DFT results

* indium gallium oxide (amorphous, 2 In per 1 Ga), O atom (bonded to 3 In; 2.22 Å from the defect) at interstitial H (charge +1; as a hydroxyl; nearest metals In at 2.5 Å, In at 2.6 Å, In at 2.8 Å, Ga at 2.9 Å and In at 3.0 Å): LAK on r²SCAN geometries (remark: such values missed their lab check; a learned potential made the glass; includes a lasting rearrangement of the glass) quadrupole coupling C_Q of ¹⁷O 4.01 MHz
* InGaZnO₄ (amorphous), Ga atom (bonded to 6 O; 3.54 Å from the defect) at an O vacancy with one H 2.6 Å away (charge -1; as H on metal; the missing O was bonded to 1 In, 1 Ga and 1 Zn; the metals nearest to the vacant site are In at 1.5 Å, Ga at 1.6 Å, Ga at 2.6 Å, Ga at 3.5 Å and Ga at 3.6 Å): HSE06 on r²SCAN geometries (remark: such values missed their lab check; a learned potential made the glass; the structure isn't a minimum in HSE06; metals trap two of the electrons, and in HSE06 such forms are almost never as stable as charge +1) quadrupole coupling C_Q of ⁷¹Ga 7.0 MHz
* tantalum disilicide (P6₂22, #180), Osᵢ: r2SCAN Bader charge of Os -3.12 e, magnetic moment of Os 0 μB, relaxation volume 23.5 Å³, shortest Os-Si distance 2.22 Å, shortest Os-Ta distance 2.73 Å
* adsorbate-free m-ZrO₂(001), etch step NF3(g) → F (on 2 Zr) + NF2 (near the surface, with no covalent bond to it) (NF3 breaking its N-F bond), 1.07 nm² surface cell: transition-state theory on HSE06-D3(BJ)//r²SCAN+rVV10 (remark: not checked against measurements; the surface is metastable, as it has a lower form) log10 of the rate of crossing the barrier in s⁻¹ (from the gas at 1 Torr, per free site, 25 °C) -3.4, log10 of the rate of crossing the barrier in s⁻¹ (from the gas at 1 Torr, per free site, 250 °C) -1.0, log10 of the rate of crossing the barrier in s⁻¹ (from the gas at 1 Torr, per free site, 600 °C) 0.4, log10 of the rate constant of crossing the barrier in s⁻¹ (from the adsorbed state, 25 °C) 4.5, log10 of the rate constant of crossing the barrier in s⁻¹ (from the adsorbed state, 250 °C) 8.0
* rutile SnO2 (P42/mnm), Cr on Sn's site, charge -1, spin 3/2, about D2h symmetry, nucleus: Sn with 6 O at 2.04 to 2.09 Å, 3.68 Å from the atom with the most spin, mean of 4 alike: PBEsol on HSE06 geometries (remark: not a gapped ground state in this method) net spin on the atom (in its Voronoi cell) 0.006 electrons
* hydroxylated monoclinic HfO2(-111), with 2.3 terminal OH and 2.3 bridging OH per nm², band of the bend of OH bonded to two Hf (the 5th highest in wavenumber of 5 such; one mode per cell) at the reacting site after the step O-H* + TiCl4 → O-TiCl3* + HCl, 1.3 nm² cell: PBEsol (remark: such values missed their lab check in r2SCAN+rVV10; the product may have lower forms) harmonic wavenumber 690 cm-1
* 2D SiGeS₂ (SnS prototype), top Si+S, bottom Ge+S, diagonal polar variant, own equilibrium lattice constants: PBEsol (remark: not checked against measurements; the gap closes away from the polar form, so it's sensitive to the k-mesh) energy relative to the polar form 66.13 meV per 4-atom cell
* clean (10-10)-oriented GaN surface, Cl atom (bonded to Ga of the surface) of reacted SiCl4 (split into Cl3Si (on Ga and N) and Cl (on Ga)), 1.01 nm⁻² coverage: HSE06 ΔSCF on r²SCAN+rVV10 geometries (remark: its lab check passed, but had no case like this; other products may be lower) core-level Cl 2p3/2 binding energy (from the vacuum level of the adsorbate-free surface, calibrated to one measured line) 203.28 eV
* oxygen interstitial close to the amorphous HfO₂/amorphous In₃GaZn₂O₈ interface, 4.3 Å deep in amorphous In₃GaZn₂O₈ measured from interface 2, +2 state with 1 In and 2 O neighbours, -2 state with 3 In and 1 Zn neighbours: HSE06 (remark: one site in one model; the glass itself may hold the carrier; not converged with the cell's size; its depth differs with its charge; this method missed its lab check) transition level above valence band of amorphous In3GaZn2O8 (+2/0) 0.71 eV, transition level below conduction band of amorphous In3GaZn2O8 (+2/0) 1.55 eV, transition level above valence band of amorphous HfO2 (+2/0) 0.84 eV, transition level below conduction band of amorphous HfO2 (+2/0) 4.71 eV
* the aqueous cleavage of the Si-C bond of SiF3-CH3 (a cluster model of a low-k organosilicate) by OH⁻, 1 further explicit water, etchant at 1 mol/L, associative path: ωB97M-V/SMD//B3LYP-D4 (remark: this method missed its lab check; with so few waters the separated reactants lie too high, so the etchant seems too reactive) electronic energy of the reactant complex relative to the separated reactants -11.6 kJ/mol
* HfZrO4 (Pc), Al on Zr's site next to W on Hf's site, polar orthorhombic phase, Hf and Zr in alternate (001) planes, charge -2, spin 3/2, about C1 symmetry, nucleus: Zr with 7 O at 2.05 to 2.24 Å, 3.42 Å from the atom with the most spin: PBEsol on HSE06 geometries (remark: not checked against measurements) quadrupole coupling eQVzz/h of ⁹¹Zr 17.3 MHz
* oxidative attack of HO₂⁻ on the Si–Si bond of the SiF₃–SiH₃ cluster model of Si in water, 3 extra explicit H2O, [etchant] = 1 M, multistep oxidation pathway: ωB97M-V/C-PCM//B3LYP-D4 (remark: this method missed its lab check) Gibbs energy of the fourth transition state relative to the separated reactants (Si-O forms, Si-Si breaks, O-O breaks and H transfer, 25 °C) -19.1 kJ/mol